Computed values

RbAlS2 (space group C2/c, No. 15) | HSE06 | E_form: -1.43 eV atom⁻¹
ytterbium(II) bromide (space group Pnnm, No. 58) | PBEsol (remark: doubtful: two programs disagree under PBEsol) | E_form: -2.26 eV atom⁻¹
Hg6AsP3Cl4 (space group P1, No. 1) | r2SCAN+D3(BJ) | E_form: -0.35 eV atom⁻¹
RuPdP (space group F-43m) | PBEsol | E_form: -0.53 eV atom⁻¹